According to PBEsol, MgZn2InGaO6 (Pm) has an average bond length from In to its 5 closest atoms of 2.136 Å and an average bond length from Ga to its 5 closest atoms of 1.996 Å. At the HSE06 level, ordered Al0.5In1.5O3 (Imm2, No. 44) shows an average bond length from In to its 5 closest atoms of 2.123 Å.